DFT results

LAK + Boltzmann transport with a constant mean free path predicts that GaZnY (space group P6$_{3}$/mmc, No. 194) (after r2SCAN structural relaxation) (remark: not checked against measurements) has a transverse orbital magnetoresistance Δρ/ρ (averaged over three axes, with field times mean free path at 100 T nm) of 1.9 %, a transverse orbital magnetoresistance Δρ/ρ (averaged over three axes, with field times mean free path at 1000 T nm) of 51 %, a longitudinal orbital magnetoresistance Δρ/ρ (averaged over three axes, with field times mean free path at 100 T nm) of 0.63 % and a longitudinal orbital magnetoresistance Δρ/ρ (averaged over three axes, with field times mean free path at 1000 T nm) of 11 %.
r²SCAN+rVV10 predicts that an MFM capacitor at V = 0 (film: Pca21 Hf$_{0.5}$Zr$_{0.5}$O$_{2}$ (001), both electrodes: Mo (110)) (8 cation planes thick, ordered alloy, bcc Mo strained to fit the film, abrupt single-domain model, polarization counted from cubic fluorite, polarized from bottom to top, with one O vacancy in the outermost layer at the bottom interface, one per 79 Å², neutral cell) (remark: not checked against measurements) has a vacancy formation energy (relative to O2 at 0 K, uncorrected) of 4.54 eV, a number of electrons that the defect gives the bottom electrode's own atoms (Bader) of 0.82 and a number of electrons that the defect gives the top electrode's own atoms (Bader) of 0.01.
scalar-relativistic MP2 predicts that the isolated neutral Li–Ge diatomic system (state: lowest found, energy reference: free atoms) (remark: not checked against measurements) has an interaction energy (0.3 Å apart) of 794.2 eV, an interaction energy (0.35 Å apart) of 552.1 eV, an interaction energy (0.4 Å apart) of 401.4 eV, an interaction energy (0.45 Å apart) of 300.4 eV, an interaction energy (0.5 Å apart) of 227.9 eV and an interaction energy (0.6 Å apart) of 132.8 eV.
r²SCAN+rVV10 predicts that the etch step (*O)2(*S)SiF + HCl(g) → (*O)(*S)SiClF + *OH (HCl breaking the Si-O back bond; S in place of one of the site's O neighbours) on α-cristobalite SiO2(101) with 4.9 single silanols per nm² (1.63 nm² cell) has a Si-Cl distance at the transition state (a bond that the reaction forms) of 2.46 Å, a O-H distance at the transition state (a bond that the reaction forms) of 0.99 Å, a Cl-H distance at the transition state (a bond that the reaction breaks) of 2.14 Å, a Si-O distance at the transition state (a bond that the reaction breaks) of 1.82 Å and a lower bound on the transition state's imaginary frequency of 142 cm-1.